Simulation summary

Calculations on the ligand transfer F* + SiBr4 → Br* + SiFBr3, which hands Br to a top Al atom (originally bonded to 3 O and 3 F) on fluorinated α-Al2O3 (0001) surface with an F coverage of 15.3 nm⁻² (1.37 nm² slab cell) with r²SCAN+rVV10 (remark: this method missed its lab check on barriers; a higher saddle may lie on the way; a surface atom is also pulled from its site) yield an energy barrier from the adsorbed state of 3.20 eV, a ΔETS (relative to the separated reactants) of 2.84 eV, a reverse barrier height referenced to the adsorbed products of 0.92 eV and an Ea,overall (largest rise from any state to a later one, incl. desorption) of 3.20 eV.

Calculations on the reaction Ge-O-H* + LaCp3 → Ge-O-La(C5H5)2* + CpH (next cycle's ligand exchange; following O-H* + GeCl4 → O-GeCl3* + HCl and then O-GeCl3* + H2O → O-GeCl2(OH)* + HCl and then O-GeCl2(OH)* + H2O → O-GeCl(OH)2* + HCl and then O-GeCl(OH)2* + H2O → O-Ge(OH)3* + HCl; the grafted Ge is bonded to one O of the surface) on hydroxylated α-cristobalite SiO2(101) (single silanols, 4.9 OH/nm²) (A_cell = 1.63 nm²) with HSE06-D3(BJ)//r²SCAN+rVV10 (remark: r2SCAN+rVV10 missed its lab check on barriers) yield a reaction barrier with respect to the adsorbed initial state of 0.69 eV, a ΔETS (vs. separated reactants) of -0.80 eV, a reverse activation barrier Ea,r with respect to the adsorbed products of 0.44 eV and an overall ΔE‡ including the desorption step (greatest rise from any state to any that follows it) of 0.95 eV.

Calculations on the etch step (*Ge)2(*GeCl)GeCl + HF(g) → (*Ge)2GeClF + *GeHCl (HF breaking the Ge-Ge dimer bond) on (100) germanium with a 2×1 dimer reconstruction and every dimer atom singly Cl-terminated (A_cell = 1.28 nm²) with HSE06-D3(BJ)//r²SCAN+rVV10 with a ωB97M-V cluster correction (remark: r2SCAN+rVV10 missed its lab check on barriers) yield an activation energy Ea with respect to the adsorbed reactant state of 1.65 eV and an Ea,overall (largest value of later-state energy minus earlier-state energy) of 1.65 eV.

With r²SCAN+rVV10, we obtain for the reaction O-H* + AlMe3 → O-AlMe2* + CH4 (first ligand exchange) on Si(111), with one OH on each top Si atom (1.15 nm² cell) (remark: this method missed its lab check on barriers) a reaction barrier with respect to the adsorbed initial state of 0.48 eV, a ΔETS (vs. separated reactants) of -0.73 eV and a reverse activation barrier Ea,r with respect to the adsorbed products of 1.48 eV.

Calculations on the reaction Ga(C2H5)3(g) → Ga(C2H5)2* + C2H5* (dissociative adsorption; Ga(C2H5)2 goes to the Sb atom and C2H5 to the Al atom) at two bonded surface atoms (bare Al and bare Sb) on bare AlSb(110) (in-plane supercell area 1.61 nm²) with HSE06-D3(BJ)//r²SCAN+rVV10 (remark: r2SCAN+rVV10 missed its lab check on barriers) yield an energy barrier measured from the adsorbed state of 0.01 eV, an energy of the transition state above the separated reactants of -1.45 eV, an Ea,rev of 0.53 eV and an overall kinetic barrier (largest cumulative energy climb between any state and a later one) of 0.01 eV.

With HSE06-D3(BJ)//r²SCAN+rVV10, we obtain for the reaction O-H* + Ti(NMe2)4 → O-Ti(NMe2)3* + HNMe2 (first ligand exchange) on bixbyite-structure Y2O3(111) surface hydroxylated with 3.1 bridge-bonded OH per nm² (in-plane supercell area 1.94 nm²) (remark: r2SCAN+rVV10 missed its lab check on barriers; a higher saddle may lie on the way; other bonds change too) an energy barrier measured from the adsorbed state of 1.19 eV and an Ea,overall incl. desorption (largest energy increase from any state to a later one) of 1.19 eV.

With HSE06-D3(BJ)//r²SCAN+rVV10, we obtain for the etch step PF3(g) → F (on 1 Sn) + PF2 (on 1 O and 1 Sn) (PF3 breaking its P-F bond) on bare rutile SnO2(110) (1.29 nm² cell) (remark: not checked against measurements; sensitive to the slab's thickness) an activation energy Ea with respect to the adsorbed reactant state of 0.38 eV, a ΔETS vs. isolated reactants of -0.30 eV, an Ea,rev of 1.67 eV and an Ea,overall (largest value of later-state energy minus earlier-state energy) of 0.38 eV.

Calculations on the reaction H(g) + SiH3* → SiH2* + H2(g) (abstraction by a radical) at a surface C atom on diamond (111) face with all other surface sites capped by H atoms (adjacent C-H group, surface supercell of 0.88 nm²) with ωB97M-V//r²SCAN+rVV10 (remark: r2SCAN+rVV10 missed its lab check on barriers) yield an energy barrier measured from the adsorbed state of -0.03 eV, an energy of the transition state above the separated reactants of 0.06 eV, an Eb,rev referenced to the adsorbed products of 0.71 eV and an Ea,overall incl. desorption (largest energy increase from any state to a later one) of 0.08 eV.

With RPBE//r²SCAN+rVV10, we obtain for the etch step CF4(g) → CF3 (on 1 Au) + F (on 3 Au) (CF4 breaking its C-F bond) on bare Au(111) (1.16 nm² cell) (remark: not checked against measurements) an energy barrier from the adsorbed state of 2.86 eV, a ΔETS (relative to the separated reactants) of 3.03 eV, a reverse reaction barrier of 0.87 eV and an overall barrier height, max(Ej − Ei) for state j after state i of 3.03 eV.

With RPBE//r²SCAN+rVV10, we obtain for the reaction PH3(g) + CH3* → PH2* + CH4(g) (exchange with a surface group; the molecule's H atom bonds to the surface group's C atom, and the rest of the molecule stays on the surface) at a surface In atom on InAs (110) surface, otherwise clean (adjacent As-H group, surface supercell of 1.57 nm²) (remark: not checked against measurements) an energy barrier measured from the adsorbed state of 1.11 eV, an energy of the transition state above the separated reactants of 0.98 eV and an Eb,rev referenced to the adsorbed products of 1.64 eV.

With rev-vdW-DF2//r²SCAN+rVV10, we obtain for the reaction Sb(CH3)3(g) → Sb(CH3)2* + CH3* (dissociative adsorption; Sb(CH3)2 goes to the Sb atom and CH3 to the Ga atom) at two bonded surface atoms (bare Ga and bare Sb) on bare GaSb(110) (in-plane supercell area 1.58 nm²) (remark: r2SCAN+rVV10 missed its lab check on barriers; a higher saddle may lie on the way) an energy barrier measured from the adsorbed state of 1.73 eV, an energy of the transition state above the separated reactants of 0.88 eV and an Ea,rev of 2.01 eV.

Calculations on the etch step *ZrBr + HBr(g) → *ZrBr-Br + H (on 1 O), where Br is shared with Zr (HBr splitting its H-Br bond; once the site has reacted with 1 HBr) on bare monoclinic ZrO2(001) (1.07 nm² cell) with rev-vdW-DF2//r²SCAN+rVV10 (remark: not checked against measurements; a lower path may exist; the saddle may be that of another motion; the surface is metastable, as it has a lower form) yield an activation energy Ea with respect to the adsorbed reactant state of 0.20 eV, a ΔETS vs. isolated reactants of -0.24 eV, an Ea,rev of 0.93 eV and an Ea,overall (largest value of later-state energy minus earlier-state energy) of 0.20 eV.